{"formula": "K3AsP2", "sg": "C2/c", "xc": "LDA", "remark": "doubtful", "orientationally averaged effective hole mass (harmonic average) [m_0]": 2.161}
{"formula": "Sc6TeSe", "sg": "Amm2", "case": "+3% biaxial strain in the (001) plane, other dimensions held", "xc": "r2SCAN", "remark": "doubtful: the average over energy may be far from the value at the Fermi level itself, and can even change the other way", "electronic density of states near the Fermi level (within about 0.2 eV) [states/eV per atom]": 1.151}